Computed values

alpha-quartz silica, gallium-for-silicon substitution, charge 0, spin 1/2, about C1 symmetry, nucleus: O with 2 Si at 1.59 to 1.63 Å, 2.54 Å from the atom with the most spin by DD-PBE0 on HSE06 geometries (remark: HSE06, which gave the structure, may spread the hole too far) => isotropic ¹⁷O hyperfine coupling a -5.76 MHz, axial ¹⁷O hyperfine coupling b (A∥ = a + 2b) -10.3 MHz, quadrupole coupling eQVzz/h of ¹⁷O -5.47 MHz, net spin on the atom (in its Voronoi cell) 0.051 electrons